DFT results

Formula & Symmetry & System & Theory & Result \\
\hline
AgCa₉ & Cmcm & - & PBE & density 1.99 g/cm³; energy above competing phases 6 meV/atom; cohesive energy 2.04 eV/atom; states at Fermi level 1.28 per eV per atom \\
Na₂CsBO₃ & Pmmn & - & r2SCAN+rVV10 & density 4.00 g/cm³; energy above competing phases -25 meV/atom; cohesive energy 4.73 eV/atom \\
Zn₂PtCo₂ & I4/mmm & - & r²SCAN & density 11.57 g/cm³; energy above competing phases 73 meV/atom; cohesive energy 3.85 eV/atom; states at Fermi level 0.46 per eV per atom \\
Si₂B₇N₉ & R3m & - & PBE & density 2.03 g/cm³; energy above competing phases 92 meV/atom; cohesive energy 6.67 eV/atom \\
KMgVO4 & Cc & - & r2SCAN+rVV10 & density 2.63 g/cm³; energy above competing phases 43 meV/atom; cohesive energy 5.42 eV/atom \\
MnNi4In & P63mc & - & r²SCAN & density 8.81 g/cm³; energy above competing phases 74 meV/atom; cohesive energy 4.17 eV/atom; states at Fermi level 1.10 per eV per atom \\
Sc₂YCeO₆ & Pmn2₁ & - & r²SCAN & density 5.43 g/cm³; energy above competing phases 11 meV/atom; cohesive energy 7.14 eV/atom \\
Nb₅S₂ & I4/mmm & no spin & r2SCAN+rVV10 & density 7.32 g/cm³; cohesive energy 6.39 eV/atom; states at Fermi level 0.68 per eV per atom \\